{"compound": "the (10-16)[1-210] symmetric tilt grain boundary in hcp Hf", "method": "RPBE", "remark": "not checked against measurements", "W_sep [J/m^2]": 2.64}
{"compound": "Σ83 (735)[11-2] symmetric tilt grain boundary in rock-salt ZrN", "method": "DFT-PBEsol", "remark": "not checked against measurements", "W_sep [J/m^2]": 3.05}